{"formula": "hexagonal La2O3", "sg": "P-3m1", "case": "O–Y defect pair (O_i–Y_La), charge state -1, total spin 1/2, point group approx. Cs", "xc": "r2SCAN on HSE06 geometries", "remark": "this charge is never the stable one", "total net spin on lanthanum atoms [electrons]": -0.01, "total net spin on oxygen atoms [electrons]": 1.01, "total net spin on yttrium atoms [electrons]": 0.00}